YNaSSe (No. 160) | PET-OMAD-S+D3(BJ) (machine-learned potential) | lowest ω_opt(Γ) (< 0 if imaginary): 136.5 cm-1